Compound & Space group & System & measured & Method & Remark & Result \\
\hline
rhombohedral WVS4 & R3m & - & - & PBE+D3(BJ) & - & computed bandgap energy 0.00 eV \\
tetragonal perovskite KNbO$_3$ & - & - & KNbO3 (Amm2): electronic permittivity = 4.69 & PBE & - & mean clamped-ion dielectric constant 5.699 \\
Gd$_6$Rh$_4$Te$_{15}$ & #12 & - & - & PBE+U & - & magnetization M 1.71 μ_B/atom \\
ScAsO$_4$ & #82 & - & - & MACE-MPA-0 (machine-learned potential) & without LO-TO splitting & highest-frequency Γ mode without LO–TO splitting 902 1/cm \\
LiMoP$_2$O$_8$ & #14 & - & - & PBEsol & - & magnetization M 0.08 μ_B/atom \\
2H-AlN & - & - & - & PBEsol & - & lowest zone-center optical phonon frequency (negative if imaginary) 234.9 1/cm \\
Fe3Pt & Pm-3m & - & - & PBEsol & doubtful & density of states N(E) averaged over approximately E$_F$ ± 0.2 eV 1.474 states/eV per atom; average Fermi velocity 3.693 10⁵ m/s \\
β-quartz GeO$_2$ & #180 & at a pressure of 6 GPa & GeO2 (rutile, P42/mnm) at ambient pressure: band gap = 4.68 eV & HSE06@PBE & - & computed bandgap energy 5.36 eV \\